First-principles data

Compound; Case; Method; Remark; Result
θ-TaN(0001), with a full layer of NH in the places of the next N; reaction N-H* + MoF6 → N-MoF5* + HF, 0.89 nm² cell; r²SCAN+rVV10; its electronic state is in doubt; Mo-N distance of the bond formed in the reaction, in the product geometry 1.91 Å
(0001) surface of β-Si3N4 bearing 6.0 Si-H bonds and 6.0 NH groups per square nanometer; reaction MoF6 → MoF5* + F* (opening one of the surface's Si-N bonds), lateral cell area: 1.50 nm²; r²SCAN+rVV10; -; "Mo-N distance of the bond formed in the reaction, in the product geometry 1.92 Å; F-Si distance of the bond formed in the reaction, in the product geometry 1.60 Å"